r2SCAN meta-GGA gives an O atom (bonded to 1 In, 1 Ga and 1 Zn at 1.87 to 2.14 Å) in a-InGaZnO4 cooled at a rate of 270 × 10¹² K/s (pristine, quenched model 7) (remark: such values missed their lab check; a learned potential made the glass) a ¹⁷O quadrupole coupling constant (C_Q) of 3.30 MHz and a quadrupole asymmetry parameter η of 0.48.